First-principles data

| crystal | space group | case | functional | DOS near E_F (about ±0.4 eV) [states/eV per atom] |
|---|---|---|---|---|
| trigonal Sc2C (discandium carbide) | P-3m1 | Ag substitutional on Sc (AgSc), 12.5% Ag doping | r²SCAN+SOC | 0.434 |